Simulation summary

rVV10 predicts that Sn2Te3 (space group R-3m) (+3% biaxial strain in the (0001) plane) has a density of states N(E) averaged over approximately EF ± 0.2 eV of 0.569 states/eV per atom and an average of the two in-plane principal stresses (tension taken as positive) of 0.666 GPa. optB88-vdW predicts that Zr6GaSi (space group P-6m2) has a density of states N(E) averaged over approximately EF ± 0.2 eV of 0.647 states/eV per atom. optB86b-vdW predicts that LaZnGe (space group No. 194) has a density of states N(E) averaged over approximately EF ± 0.2 eV of 0.742 states/eV per atom. LDA gives Mn2CuPb (space group No. 216) a density of states N(E) averaged over approximately EF ± 0.2 eV of 0.590 states/eV per atom, an average vF of 2.845 10⁵ m/s, an electron spin polarization in an energy window around EF of 30.72 % and a largest atomic spin magnetic moment of 3.293 μ_B. LDA predicts that MgAuSb (space group No. 186) has a density of states N(E) averaged over approximately EF ± 0.2 eV of 0.230 states/eV per atom. LDA gives 1T-tantalum disulphide a density of states N(E) averaged over approximately EF ± 0.2 eV of 0.525 states/eV per atom and an average vF of 5.106 10⁵ m/s. LDA predicts that CaZnSi (space group No. 187) has a density of states N(E) averaged over approximately EF ± 0.2 eV of 0.429 states/eV per atom, an average vF of 4.886 10⁵ m/s, a polycrystalline shear modulus in the Voigt-Reuss-Hill approximation of 42.76 GPa, a Young's modulus E in the Hill approximation of 104.4 GPa, a c11 of 159.8 GPa and a c12 of 42.35 GPa. r2SCAN+SOC gives cubic BaFeO3 (space group No. 221) (-2.4% uniaxial strain along [111]) a density of states N(E) averaged over approximately EF ± 0.2 eV of 0.143 states/eV per atom, a largest atomic spin magnetic moment of 3.437 μ_B and a maximum absolute site-resolved orbital moment m_orb of 0.014 μ_B. LDA gives Au3AgIn4 (space group No. 146) a density of states N(E) averaged over approximately EF ± 0.2 eV of 0.273 states/eV per atom. v2-sregTM predicts that Ni5GaP (space group No. 123) (+1% biaxial strain in the (100) plane) has a density of states N(E) averaged over approximately EF ± 0.2 eV of 0.186 states/eV per atom. r2SCAN+SOC predicts that LaFe2Zn2C (space group No. 123) has a density of states N(E) averaged over approximately EF ± 0.2 eV of 0.605 states/eV per atom, a largest atomic spin magnetic moment of 2.520 μ_B and a maximum absolute site-resolved orbital moment m_orb of 0.083 μ_B. PBEsol predicts that V4Pt5Pd (space group No. 123) has a density of states N(E) averaged over approximately EF ± 0.2 eV of 0.739 states/eV per atom, a polycrystalline shear modulus in the Voigt-Reuss-Hill approximation of 134.1 GPa, a Young's modulus E in the Hill approximation of 343.8 GPa, a c11 of 540.9 GPa, a c12 of 92.89 GPa and a c13 of 169.3 GPa. vdW-DF-cx gives Ti6IrBi (space group No. 200) (at 6 GPa) a density of states N(E) averaged over approximately EF ± 0.2 eV of 1.100 states/eV per atom. LDA gives TiCu2Al (space group No. 225) (on the lattice of TiIr2Al) a density of states N(E) averaged over approximately EF ± 0.2 eV of 0.447 states/eV per atom and an average vF of 4.752 10⁵ m/s. r2SCAN gives UFeS3 (space group No. 63) (remark: doubtful: the cell isn't fully relaxed) a density of states N(E) averaged over approximately EF ± 0.2 eV of 0.186 states/eV per atom, an electron spin polarization in an energy window around EF of 45.61 % and a largest atomic spin magnetic moment of 3.432 μ_B. PBEsol predicts that Pt4Mn3Fe (space group No. 139) (remark: not the ground state) has a density of states N(E) averaged over approximately EF ± 0.2 eV of 1.001 states/eV per atom, an electron spin polarization in an energy window around EF of -11.59 %, a polycrystalline shear modulus in the Voigt-Reuss-Hill approximation of 72.92 GPa, a Young's modulus E in the Hill approximation of 191.4 GPa, a c11 of 267.1 GPa and a c12 of 59.05 GPa. HSE12s predicts that RhNi2Cu2Al5 (space group No. 99) (+1% biaxial strain in the (001) plane, other dimensions held) has a density of states N(E) averaged over approximately EF ± 0.2 eV of 0.262 states/eV per atom. r2SCAN predicts that Ba3Ag3AuIn2 (space group No. 8) has a density of states N(E) averaged over approximately EF ± 0.2 eV of 0.635 states/eV per atom. TM predicts that WSbBi (space group No. 12) has a density of states N(E) averaged over approximately EF ± 0.2 eV of 0.473 states/eV per atom. HISS predicts that W4Ru5Ag (space group No. 12) has a density of states N(E) averaged over approximately EF ± 0.2 eV of 0.365 states/eV per atom. r2SCAN predicts that Au2CuSn4 (space group No. 12) has a density of states N(E) averaged over approximately EF ± 0.2 eV of 0.320 states/eV per atom. vdW-DF3-opt1 predicts that Ti5Rh (space group C2/m) (+3.38% shear strain between [001] and [010]) has a density of states N(E) averaged over approximately EF ± 0.2 eV of 1.449 states/eV per atom. MS-B86bl predicts that MnIrO4 (space group No. 12) (remark: doubtful) has a density of states N(E) averaged over approximately EF ± 0.2 eV of 0.400 states/eV per atom, an electron spin polarization in an energy window around EF of 63.87 % and a largest atomic spin magnetic moment of 2.984 μ_B. optPBE-vdW predicts that CaRhIn2 (space group No. 63) has a density of states N(E) averaged over approximately EF ± 0.2 eV of 0.487 states/eV per atom. PBEsol predicts that La2SnO (space group No. 129) has a density of states N(E) averaged over approximately EF ± 0.2 eV of 0.271 states/eV per atom. HSE06 gives UNi2In (space group Fm-3m) a density of states N(E) averaged over approximately EF ± 0.2 eV of 0.923 states/eV per atom and an average vF of 2.555 10⁵ m/s. PBEsol gives DyLi2Pb (space group Fm-3m) (remark: doubtful) a density of states N(E) averaged over approximately EF ± 0.2 eV of 1.957 states/eV per atom. r2SCAN+rVV10 gives La2FeAlO6 (space group No. 225) (remark: doubtful: the run may have ended in a false, metastable or unconverged electronic or spin state) a density of states N(E) averaged over approximately EF ± 0.2 eV of 0.703 states/eV per atom, an electron spin polarization in an energy window around EF of -52.26 % and a largest atomic spin magnetic moment of 2.157 μ_B. HSE06 gives Ta2W2Co (space group No. 139) (on the lattice of Ta2W2Ru) a density of states N(E) averaged over approximately EF ± 0.2 eV of 0.350 states/eV per atom, an electron spin polarization in an energy window around EF of 44.97 % and a largest atomic spin magnetic moment of 1.946 μ_B. r2SCAN+SOC gives Ti2Mo3 (space group No. 166) a density of states N(E) averaged over approximately EF ± 0.2 eV of 0.949 states/eV per atom. PBEsol gives AgAu4AlSn2 (space group No. 25) a density of states N(E) averaged over approximately EF ± 0.2 eV of 0.309 states/eV per atom. HSE06 gives D019 MoIr3 (-1.5% uniaxial strain along [1-100]) a density of states N(E) averaged over approximately EF ± 0.2 eV of 0.466 states/eV per atom, a strain energy per atom of 6.260 meV per atom and an axial stress under uniaxial loading (tensile positive) of -9.428 GPa.